Calculated properties

Compound	Space group	System	Functional	Remark	Result
BiF$_{4}$H$_{12}$N$_{3}$Pb$_{3}$Te$_{4}$	P3m1	-	optB86b-vdW	-	volume per atom 17.4 A^3/atom
Mg$_{13}$S$_{6}$Se$_{7}$	P6$_{3}$	-	r2SCAN	-	shear modulus of elasticity 19 GPa; Young's modulus 51 GPa
La$_{2}$GaN$_{3}$ (lanthanum gallium nitride)	Pnma	ISPIN = 1	r2SCANh	-	volume per atom 15.2 A^3/atom
Cs-Mg-Bi compound Cs$_{4}$MgBi$_{2}$	P2$_{1}$/c	(011) surface plane	r2SCAN	-	ionization potential (IP) 2.08 eV
Cu$_{2}$GaRhO$_{4}$ (copper gallium rhodium oxide)	P$\bar{3}$m1	-	r2SCAN+U	-	volume per atom 11.3 A^3/atom
Pd-Ga compound Pd$_{3}$Ga	Pm$\bar{3}$m	-	r2SCAN	-	magnetization M 0.00 Bohr magnetons per atom
Bi$_{17}$As$_{2}$ (bismuth arsenide)	R3	-	r2SCAN, intrinsic part, bands filled at 300 K	-	r²SCAN intrinsic SHC for a spin current polarized along its flow direction 168 ħ/e S/cm; spin-Hall conductivity (SHC) at the r²SCAN level 899 ħ/e S/cm
BiInGe2Te6	R3	temperature: 900, bands: hse06, carriers: electrons, doping: 19	phonons at Γ and the response to a field (r2SCAN+rVV10)	-	total (electronic + ionic) dielectric constant passed to AMSET 22.9; effective phonon energy for polar optical scattering 15 meV
GaRh$_{3}$S$_{6}$ (gallium rhodium sulfide)	P2$_{1}$	-	HSE06	-	magnetization M 0.00 Bohr magnetons per atom
GeP$_{4}$SnZn$_{2}$	I$\bar{4}$	-	HSE06	-	lattice thermal conductivity along the a axis at 300 K from the Boltzmann transport equation with HSE06 32.84 W/mK; lattice contribution to the thermal conductivity along b at 300 K (Boltzmann transport, HSE06 hybrid functional) 32.84 W/mK; lattice thermal conductivity along the c axis at 300 K (BTE, HSE06) 32.75 W/mK; MFP below which phonons contribute 50% of κ$_{lat}$ at 300 K (HSE06, BTE) 456.1 nm; isotropic average of κ$_{l}$ at 300 K in the absence of isotopic disorder (HSE06 Boltzmann transport calculation) 35.52 W/mK; 4ph share of heat-carrying phonon scattering at T = 300 K in HSE06 10 %
Sc$_{4}$SiTe$_{3}$	P2/c	-	r2SCAN with the coupling to phonons	-	electronic specific heat coefficient γ calculated with r2SCAN 10.81 mJ/(mol K²)
Ga$_{4}$SnS$_{4}$ (gallium tin sulfide)	Pa$\bar{3}$	-	HSEsol	without LO-TO splitting	maximum zone-center phonon frequency (no LO-TO splitting) 374 cm⁻¹